First-principles data

HSE06 predicts that KICl4 (space group I4/mcm) has a calculated E_g (direct) of 3.43 eV, a calculated E_g (with SOC) of 3.31 eV and a calculated lowest direct energy gap with spin–orbit effects of 3.31 eV. r²SCAN gives CaPt2B2C (space group I4/mmm, #139) an average Bader volume per Ca atom of 12.4 Å^3, an average Bader volume per Pt atom of 19.0 Å^3, an average Bader volume per B atom of 5.0 Å^3 and an average Bader volume per C atom of 17.2 Å^3. r²SCAN gives Sc8PSe4S3 (space group R-3m, #166) an E_f of -1.95 eV/atom. r²SCAN predicts that La3Pd2Ga2 (space group Pbcm, #57) has a shortest Pd–Ga bond length of 2.62 Å, a shortest La–Pd bond length of 2.98 Å and a shortest La–Ga bond length of 3.15 Å. r²SCAN predicts that Sc3MnCo8 (space group R3m, #160) has a Sc 3d orbital occupancy per atom of 2.0, a scandium 3d band centre (filled states only, Fermi level at zero) of -2.31 eV, a Mn 3d orbital occupancy per atom of 5.6, a manganese 3d band centre (filled states only, Fermi level at zero) of -2.79 eV, a Co 3d orbital occupancy per atom of 7.8 and a cobalt 3d band centre (filled states only, Fermi level at zero) of -2.65 eV. r²SCAN predicts that Sr6InAl (space group I4/mmm, #139) has an average Bader volume per Sr atom of 39.3 Å^3, an average Bader volume per In atom of 59.1 Å^3 and an average Bader volume per Al atom of 57.0 Å^3. r2SCAN+rVV10 shifted to the HSE06 gap predicts that Tl4Nd3TmS8 (space group R-3m, #166) (remark: 4f levels left out) has a calculated absorption onset energy minus bandgap of 0.93 eV, a direct optical absorption onset E_onset at 10 μm⁻¹ of 3.76 eV, a direct contribution to the absorption coefficient at 589 nm of 0.014 per μm and a η_max of an ideal 0.5 μm thick solar cell (direct transitions only) of 4.2 %. r²SCAN gives CaMgAgIn (space group F-43m, #216) a shortest Ca–Ag bond length of 3.11 Å, a shortest Ca–In bond length of 3.11 Å and a shortest Mg–Ag bond length of 3.11 Å. r²SCAN predicts that ScAu8Al2 (space group C2/m) has a DOS at E_F with SOC of 0.25 per eV per atom. r²SCAN predicts that TiMoN2 (space group P4/mmm, #123) has an interband contribution to ε_2 at 3 eV of 4.0 and an interband contribution to ε_2 at 5 eV of 6.6. r2SCAN+rVV10 gives CaLaSbTe (space group R3m, #160) an average Bader volume per Ca atom of 15.2 Å^3, an average Bader volume per La atom of 24.1 Å^3, an average Bader volume per Sb atom of 47.9 Å^3 and an average Bader volume per Te atom of 47.9 Å^3. r²SCAN gives Sc2Rh3Ga2 (space group C2/m, #12) a volume per atom of 16.1 A^3/atom.